Lu7Mn9Te32 in P4mm, No. 99 / r²SCAN+rVV10 / magnetization M 0.1 μ_B/atom